Calculated properties

a mean-field microkinetic model on rev-vdW-DF2 (worse than guessing on published processes) gives thermal ALD of ZrSi₂ from the precursor ZrF₄ and the co-reactant SiH₃Cl on Si-terminated ZrSi₂(021) (axes c < a < b) (doses: 10 Pa for 2 s then 100 Pa for 10 s, with 5 s purges) (remark: this model missed its lab check; some by-products' volatility is assumed; no growth of ZrSi2; that may be false, as this functional puts deposition too far uphill; growth may be false, as a reactant would probably just condense) a net GPC (Si, 100 °C) of 0.00 atoms/nm², a net GPC (Zr, 100 °C) of 0.00 atoms/nm², a net GPC (Si, 200 °C) of 0.00 atoms/nm² and a net GPC (Zr, 200 °C) of 0.00 atoms/nm².

a mean-field microkinetic model on rev-vdW-DF2 (worse than guessing on published processes) predicts that thermal ALD of WSi2 on Si-terminated tetragonal WSi2(112) from WCl5, then SiCl4, then H2 (doses: 10 Pa for 2 s then 100 Pa for 10 s then 100 Pa for 10 s, with 5 s purges) (remark: this model missed its lab check; some by-products' volatility is assumed; saturation is unsure, as dense layers rebuild the surface; no growth of WSi2; that may be false, as this functional puts deposition too far uphill) has a net GPC (Si, 300 °C) of -0.025 atoms/nm².